{"formula": "monoclinic Hf2Y2O7", "sg": "Cc", "xc": "r²SCAN", "magnetic moment per atom [Bohr magnetons per atom]": 0.00}
{"formula": "Mn2(PO4)F", "sg": "C2/c", "xc": "r2SCAN+rVV10", "formation enthalpy [eV atom⁻¹]": -2.49}
{"formula": "triclinic Sn5AlNa", "sg": "P1", "xc": "PBE", "crystal density [g/cm³]": 4.63, "energy relative to competing phases [meV atom⁻¹]": 13, "atomisation energy per atom [eV atom⁻¹]": 2.96}
{"formula": "triclinic Mn3Cu2F10", "sg": "P-1", "xc": "r2SCAN+U", "remark": "the magnetic order is undecided", "magnetic moment per atom [Bohr magnetons per atom]": 0.00}
{"formula": "orthorhombic GaZnNi4", "sg": "Amm2", "xc": "r²SCAN", "volume [Å³ per atom]": 11.3}
{"formula": "rhombohedral Au3Rb2CsAs2", "sg": "R-3m", "xc": "r2SCAN+rVV10", "magnetic moment per atom [Bohr magnetons per atom]": 0.00}
{"formula": "TiMn4BeGa2", "sg": "R-3m", "xc": "r²SCAN", "remark": "the magnetic order is undecided", "magnetic moment per atom [Bohr magnetons per atom]": 1.41}
{"formula": "rhombohedral AlCo4Sc3", "sg": "R-3m", "xc": "r²SCAN", "maximum local moment m_max [Bohr magnetons]": 0.96, "magnetisation μ0M [T]": 0.00, "abs((N_↑ − N_↓)/(N_↑ + N_↓)) at EF [%]": 0.0}
{"formula": "monoclinic SrBa2Te4", "sg": "C2/m", "xc": "r2SCAN+rVV10", "formation enthalpy [eV atom⁻¹]": -1.67}
{"formula": "orthorhombic Ge2VO6", "sg": "Pmn21", "xc": "r2SCAN+U", "crystal density [g/cm³]": 5.69, "energy relative to competing phases [meV atom⁻¹]": 7}
{"formula": "trigonal GaReSi", "sg": "P3212", "xc": "r²SCAN", "crystal density [g/cm³]": 11.58, "energy relative to competing phases [meV atom⁻¹]": 67, "atomisation energy per atom [eV atom⁻¹]": 5.23}
{"formula": "tetragonal AuLi3C4", "sg": "I4/mmm", "xc": "r²SCAN", "volume [Å³ per atom]": 14.9}